Calculations on Ba4AuSb2 (space group R-3m) with r2SCAN+rVV10 yield a CIE L* of 68, a CIELAB a* of -1, a color parameter b* of -11 and a C*ab of 11. With DFT-r2SCAN, we obtain for CaScGa2 (space group Amm2) a CIE L* of 76, a CIELAB a* of 1, a color parameter b* of 6 and a C*ab of 6. Calculations on BaAgAl6 (space group P4/mmm) with DFT-r2SCAN yield a CIE L* of 80, a CIELAB a* of -1, a color parameter b* of -4 and a C*ab of 4. Calculations on LaPd2Sn2 (space group P2_1/m) with DFT-r2SCAN yield a CIE L* of 77, a CIELAB a* of -1, a color parameter b* of 21 and a C*ab of 21. Calculations on Mg2Cu3In3 (space group P6_3/mcm) with DFT-r2SCAN yield a CIE L* of 91, a CIELAB a* of -2, a color parameter b* of -2 and a C*ab of 3. With DFT-r2SCAN, we obtain for LaPt4GaAl2 (space group R-3m) a CIE L* of 83, a CIELAB a* of -2, a color parameter b* of 14 and a C*ab of 14. With DFT-r2SCAN, we obtain for Ca3Ga8 (space group Immm) a CIE L* of 80, a CIELAB a* of 1, a color parameter b* of 1 and a C*ab of 1. Calculations on YCr2Si2 (space group I4/mmm) with DFT-r2SCAN yield a CIE L* of 77, a CIELAB a* of 4, a color parameter b* of 9 and a C*ab of 10. Calculations on YRuIn2 (space group Cmcm) with DFT-r2SCAN yield a CIE L* of 76, a CIELAB a* of 1, a color parameter b* of -6 and a C*ab of 6. Calculations on La3Ni2Si7 (space group Cmmm) with DFT-r2SCAN yield a CIE L* of 80, a CIELAB a* of 1, a color parameter b* of 3 and a C*ab of 3. With DFT-r2SCAN, we obtain for La4PdAl12 (space group Im-3m) a CIE L* of 83, a CIELAB a* of -3, a color parameter b* of 0.00 and a C*ab of 3. Calculations on Sr4GaAl (space group P4/mmm) with DFT-r2SCAN yield a CIE L* of 80, a CIELAB a* of 2, a color parameter b* of 14 and a C*ab of 14.